{"compound": "Ruddlesden-Popper TiSr2O4", "system": "scandium-on-titanium substitution (ScTi), substituted fraction x = 1/5", "method": "PBEsol", "remark": "doubtful: the moment doesn't fit the electron count, so bands are partly filled on this k-mesh", "net spin magnetization integrated over the cell [μ_B]": 0.702, "max. atomic spin moment ms [μ_B]": 0.091}
{"compound": "SrI2 (strontium iodide)", "space_group": "Pnma", "system": "(100) facet, d_slab = 6.3 Å", "method": "PBE+D3", "remark": "doubtful: it includes the strain energy of another functional's geometry", "specific surface energy [J m⁻²]": 0.15}